Simulation summary

An atomically thin sheet of C was studied in r²SCAN, where its work function equals 4.27 eV.
Within PW91, the (11-20) surface of Ga2AlP2Sb (space group P3m1) (6.1 Å film) is found to have an electron affinity of 4.74 eV.